Calculated properties

1. PdF4 in I4_1md, tetragonal, (110) facet, 9.3 Å film: DFT (r2SCAN) (remark: doubtful: it includes the strain energy of another functional's geometry) surface energy σ 1.08 J m-2
2. D023-ZrGa3, (100) facet, 8.0 Å film: WC (remark: doubtful: it includes the strain energy of another functional's geometry) surface energy σ 1.49 J m-2
3. hexagonal close-packed Zn, (0001) facet, 7.4 Å film: WC (remark: doubtful: it includes the strain energy of another functional's geometry) surface energy σ 0.52 J m-2 [lab value: surface energy = 0.575 J/m² (hcp, single crystal, (0001) face, cleavage)]
4. TiO2 in Pnma, orthorhombic, (001) facet, 18.0 Å film: rigid-ion Morse (force field) (remark: doubtful) surface energy σ 0.76 J m-2 [lab value: TiO2 (rutile, P42/mnm): mean surface energy = 2.2 J/m² (calorimetry)]
5. ZrTiSi2 in P21/m, (010) surface, 7.4 Å film: DFT-PBEsol surface energy σ 2.07 J m-2
6. BiNbTe4 in Imma, orthorhombic, (110) facet, 11.4 Å film: DFT-PBEsol surface energy σ 0.25 J m-2
7. BaSrHgAs2 in P3m1, trigonal, (11-20) facet, 9.2 Å film: DFT-PBEsol surface energy σ 0.39 J m-2
8. PtAuSn8 in C222, orthorhombic, (100) facet, 9.7 Å film: DFT (r2SCAN) (remark: doubtful: it includes the strain energy of another functional's geometry) surface energy σ 0.59 J m-2
9. In3P2Sb in P3m1, (11-20) surface, 6.6 Å film: PET-OMat-S+D3(BJ) (machine-learned potential) surface energy σ 0.65 J m-2
10. ordered Ge0.5Si0.5O2 in P-42_1m, tetragonal, (001) facet, 11.1 Å film: SevenNet-0+D3(BJ) (machine-learned potential) surface energy σ 2.67 J m-2
11. GaAlP2 in R3m, (11-20) surface, 5.8 Å film: PET-OMat-S+D3(BJ) (machine-learned potential) surface energy σ 1.13 J m-2
12. InGaNAs in P3m1, trigonal, (11-20) facet, 5.6 Å film: RPBE+D3 (remark: doubtful: it includes the strain energy of another functional's geometry) surface energy σ 0.32 J m-2